{"compound": "Sr2CuNiCoFeN4", "space_group": "Pccm", "method": "DFT-r2SCAN", "mean atomic volume [Å³/atom]": 12.9}